First-principles data

Calculations on trimethyl(pyrrolidino)silane adsorbed on hydroxylated anatase TiO2(001), with 4.7 terminal OH per nm² (coverage 0.78 per nm², intact) with HSE06-D3//r2SCAN+rVV10 (remark: not checked against measurements; the real surface's reconstruction is left out; at best metastable, as a reacted form is lower in r2SCAN+rVV10) yield an adsorbate binding energy Eb (more negative = stronger binding) of -1.12 eV.

With r²SCAN, we obtain for an O atom (bonded to 3 In and 1 Zn; 2.77 Å from the defect) at an O vacancy (charge +2; the missing O was bonded to 3 In and 2 Zn; nearest metals In at 2.5 Å, In at 2.5 Å, Zn at 2.5 Å, In at 2.6 Å and Zn at 2.7 Å) in amorphous InZnO_x (In/Zn = 1/5) (remark: such values missed their lab check; a learned potential made the glass) a ¹⁷O quadrupole coupling C_Q (eQV_zz/h) of 4.60 MHz and an asymmetry parameter of the nuclear quadrupole interaction of 0.10.

Calculations on a C atom (in a molecule with no bond to the surface; bonded to 3 H and O) of intact adsorbed MeOH on amorphous SiO₂ with 4.1 OH groups/nm² (coverage 0.69 per nm²) with r2SCAN+rVV10 (remark: one small patch, and a learned potential made the glass; the surface is metastable, as it has a lower form) yield a carbon–hydrogen bond length of 1.09 Å, a carbon–oxygen bond length of 1.43 Å and a vertical distance above the highest heavy atom of the adsorbate-free surface of -0.5 Å.

Calculations on a Si DB (Ge, O and Si back bonds) + S near the interface of HfO₂/SiO₂ with Si₀.₇₅Ge₀.₂₅(001) pseudomorphic to Si (0.6 Å into the Si0.75Ge0.25 from interface 1, the upper (001) face of Si0.75Ge0.25 against SiO2) with r²SCAN (remark: one site in one model; one charge is only metastable; a lower structure may be missing; the passivant also bonds to other atoms; the defect moves or rebonds away from this site; the same calculation in HSE06 missed its lab check) yield a thermodynamic charge-state transition energy (+1/0) from the valence band top of Si₀.₇₅Ge₀.₂₅ of -0.02 eV.